Simulation summary

When a Mg(Ge) center in alpha-quartz germanium(IV) oxide (space group P3₁21, trigonal) (charge +1, spin 3/2, about C2 symmetry, nucleus: Ge with 4 O at 1.73 to 1.75 Å, 4.03 Å from the atom with the most spin, mean of 2 alike) is calculated with DD-PBE0 on HSE06 geometries (remark: a lower, rearranged state exists; the ground state is unsure; the isotropic part lacks core polarization), the isotropic ⁷³Ge hyperfine coupling a is 4.88 MHz and the axial ⁷³Ge hyperfine coupling b (A∥ = a + 2b) is -0.04 MHz.

When a Cu(Ge) center in diamond-cubic germanium (space group Fd-3m, cubic) (at the measured lattice, charge -1, spin 1, about C3v symmetry, nucleus: Ge with 4 Ge at 2.45 to 2.46 Å, 6.15 Å from the atom with the most spin, mean of 6 alike) is calculated with PBEsol on HSE06 geometries (remark: the ground state is unsure; probably depends on the cell's size; sensitive to the k-mesh; the isotropic part lacks core polarization), the isotropic ⁷³Ge hyperfine coupling a is -2.45 MHz and the axial ⁷³Ge hyperfine coupling b (A∥ = a + 2b) is -0.87 MHz.